Calculated properties

MgV2O5 [Cmcm], neutral Mg vacancy, Mg-rich
functional: r2SCAN+U
energy of formation: 5.8 eV